| crystal | space group | case | functional | remark | result |
|---|---|---|---|---|---|
| free-standing fluorite (Fm-3m) CeO₂(110) slab with 8 cation layers | - | εxx = εyy = -2%, clean slab | HSE06 on r2SCAN+rVV10 geometries | this method missed its lab check; the k-mesh can miss a band edge | ionization energy (IE) from the bulk VBM to the mean vacuum level of the two faces 6.01 eV |
| otherwise H-covered Si(001)-2×1 | - | reaction SiH2Cl2(g) → SiHCl2* + H* (dissociative adsorption) at the two atoms of one dimer (bare Si and bare Si), 2.36 nm² cell | r2SCAN+rVV10 | - | TS distance between the two Si atoms that become bonded 2.95 Å; transition-state interatomic distance of the H–Si bond made in the reaction 1.68 Å; TS bond length of the Si–H bond that is cleaved 1.60 Å; lower bound on the size of the imaginary frequency along the reaction coordinate at the TS 84 cm⁻¹ |
| quartz (silicon dioxide) | P3₂21 | defect pair of the hydrogen interstitial and arsenic at the silicon position (Hᵢ–As(Si)), spin-polarized, total moment 1 μB at charge state -1 and 0 μB at charge state -2, not the lowest-energy structure but a metastable one at charge state -2 | HISS + one-dimensional multiphonon theory with HSE06 coupling | it has rearranged away from the named sites; one charge is never the lowest (negative U); the pair isn't bound at some charges; the repulsion is overstated; such values missed their lab check badly, and real capture can be far faster | electron capture cross section by direct multiphonon emission at 300 K for the defect in charge state -1 1.3e-21 cm² |
| reaction Cu(hfac)* → Cu* + hfac* on Al-terminated θ-CuAl2(001) | - | hfac: hexafluoroacetylacetonate | optB88-vdW//rev-vdW-DF2 | this method puts whole depositions too far uphill; the surface itself rearranges | energy change of the surface reaction, each species adsorbed on its own -0.40 eV |